DFT results

r²SCAN+rVV10 predicts that chalcopyrite ZnGeP2 (I-42d) has a computed direct band gap of 1.56 eV. Experimentally, it has a smallest direct gap of 2.34 eV (chalcopyrite, 298 K, at Gamma).
r²SCAN+U predicts that Li2FeSiO4 (Pmn21) has a heat of formation of -2.49 eV/atom.
r²SCAN gives Ti5Hg2C3 (R-3m) a shear modulus G of 92 GPa and an E-modulus of 230 GPa.
r²SCAN gives FeInSn (Fddd) a magnetic moment per atom of 0.79 Bohr magnetons per atom.
HSE gives CaLa2S4 (I-42d) a computed band gap of 3.03 eV. Experimentally, CaLa2S4 (Th3P4 type, I-43d) has a band gap of 2.7 eV (powder).
r²SCAN predicts that ThHg2Sn (I4/mmm) has a heat of formation of -0.32 eV/atom.
r²SCAN gives the (001) surface of DyV2Ga4 (I4/mmm) a WF of 3.56 eV.
r²SCANh gives LaRhTe (P63/mmc) a computed band gap of 0.00 eV.
r²SCAN+rVV10 predicts that V3Te (Pm-3n) has a magnetic moment per atom of 0.00 Bohr magnetons per atom.
r²SCAN+U+rVV10 predicts that Li4Sn3V5O16 (P1) (remark: the magnetic order is undecided) has a magnetic moment per atom of 0.32 Bohr magnetons per atom.
r²SCAN predicts that the (100) KTlSe3 surface (P21/c) has a specific surface energy of 0.08 J m⁻².
r²SCAN predicts that the (10-14) ordered Hf0.5Ti0.5N surface (R-3m) has a WF of 2.35 eV.
r²SCAN gives SrCo2H6 (Pmma) a volume of 9.0 Å³ per atom.
r²SCAN+rVV10 predicts that CsBrF4 (Immm) has a magnetic moment per atom of 0.00 Bohr magnetons per atom.
r²SCAN predicts that NbAuAl2 (P4/mmm) has a magnetic moment per atom of 0.00 Bohr magnetons per atom.
r²SCAN+rVV10 predicts that ordered Zr0.5Ti0.5Se2 (P2/m) has a shear modulus G of 25 GPa and an E-modulus of 61 GPa.